Calculated properties

Crystal	Method	Remark	ΔE of reaction with adsorbates at infinite separation [eV]
O-elimination step cyclo[CH(O)CHCHCHCHCHCHCH]* → cyclo[CHCHCHCHCHCHCHCH]* + O* on an Cu(111) slab	r2SCAN+rVV10//rev-vdW-DF2	not checked against measurements	-0.80